Calculated properties

BaMg5Sb4 [P-3m1] / HSE06 / theoretical minimum direct band gap: 1.71 eV / theoretical band gap in the presence of spin-orbit coupling: 0.64 eV / theoretical minimum direct band gap with spin-orbit coupling: 1.54 eV